First-principles data

- LaNbO4 [C2/c]: DFT-r2SCAN density ρ 5.90 g/cm3, energy relative to competing phases 17 meV atom⁻¹, cohesion energy 7.03 eV per atom; vs measured: LaNbO4 (monoclinic, C2/c): density = 5.906 g/cm³ (powder, X-ray density, XRD unit cell)
- Li4CuZn2Ge2C6 [P-3m1]: DFT-r2SCAN density ρ 3.74 g/cm3, cohesion energy 4.58 eV per atom, total DOS at the Fermi energy 0.147 per eV per atom
- PbP [Pmma]: DFT-r2SCAN density ρ 6.93 g/cm3, energy relative to competing phases 23 meV atom⁻¹, total DOS at the Fermi energy 0.25 per eV per atom
- β-GaO2H: DFT-r2SCAN density ρ 5.39 g/cm3, cohesion energy 4.39 eV per atom; vs measured: GaO2H (orthorhombic, Pnma): density = 5.23 g/cm³ (298 K)
- Tl2Sc2Te3Se [R-3m]: DFT-r2SCAN density ρ 6.52 g/cm3, energy relative to competing phases 25 meV atom⁻¹, cohesion energy 3.85 eV per atom
- Zn3Ag [Pnma]: DFT-r2SCAN density ρ 8.49 g/cm3, energy relative to competing phases 26 meV atom⁻¹, cohesion energy 1.83 eV per atom, total DOS at the Fermi energy 0.23 per eV per atom
- ordered Hf0.5Ti0.5O2 [P2/c]: DFT-r2SCAN density ρ 7.26 g/cm3, energy relative to competing phases 19 meV atom⁻¹, cohesion energy 7.28 eV per atom; vs measured: Hf0.5Ti0.5O2 (Pbcn): density = 7.21 g/cm³
- V5K3O14 [P31m]: DFT-r2SCAN density ρ 3.02 g/cm3, energy relative to competing phases -12 meV atom⁻¹, cohesion energy 5.53 eV per atom